DFT results

Si, point defect Bᵢ, charge 0, spin 1/2, about Cs symmetry, nucleus: Si with 4 Si at 2.34 to 2.35 Å, 3.48 Å from the atom with the most spin, mean of 2 alike by r2SCAN on HSE06 geometries (remark: this charge is never the stable one) -> net spin on the atom (in its Voronoi cell) 0.031 electrons